Calculated properties

Ba2ZnO3 [Cmc21] was studied in DFT-PBEsol, where its heat of formation equals -2.2 eV per atom.
Within DFT-PBEsol, intermetallic V5Pb [#65] is found to have a heat of formation of 0.1 eV per atom.
Rh2SbAsSe2 [#4] was studied in DFT-PBEsol, where its compression modulus equals 140 GPa.
PtVS2Se2 [#156] was studied in HSE06+D3(BJ), where its theoretical energy gap equals 0.0 eV.
Within DFT-r2SCAN, Ti3HfIn2 [P4/mmm] is found to have a heat of formation of -0.2 eV per atom.
Within HSE06+BSE, LuSr2PO6 [#225] (remark: doubtful) is found to have a lowest direct exciton binding energy of 0.971 eV, a lowest bright exciton energy of 5.880 eV and a BSE refractive index at 589 nm of 1.984.
the silver lutetium bromide Ag3LuBr6 [#146] was studied in DFT-PBEsol, where its polycrystalline shear modulus in the Voigt-Reuss-Hill approximation equals 7.12 GPa, its aggregate Young's modulus Y (VRH) equals 20.15 GPa, its single-crystal elastic constant C11 equals 50.06 GPa, its single-crystal elastic constant C12 equals 35.58 GPa and its single-crystal elastic constant C13 equals 34.51 GPa.
Within r²SCAN+SOC, Mo3AsP2 [#187] (in the unit cell of Ta3AsP2) is found to have a theoretical energy gap of 0.0 eV.
Within rev-vdW-DF2, intermetallic Ti2RuZn [#123] is found to have a cell volume per atom of 15 Å^3/atom.
Within DD-r²SCANH, Cs5F4Cl [#12] is found to have a theoretical minimum vertical band gap of 8.899 eV.
Within PET-OMAD-S (machine-learned potential), zinc-blende GaAs [F-43m] is found to have a lattice thermal conductivity at room temperature, averaged over x, y and z of 31.77 W/m·K and a mean κ_lat of the monoisotopic crystal at room temperature of 32.32 W/m·K. As measured, GaAs (F-43m) has a thermal conductivity of 0.455 W/(cm K) (zincblende, 300 K).
ordered WGe0.25Si1.75 [#99] was studied in DFT-PBEsol, where its cell volume per atom equals 14 Å^3/atom.